Simulation summary

Task: estimate the HSE06+D3 result for 1T-PtSe2 (space group P-3m1).
Answer: net spin moment 0.0 μB/atom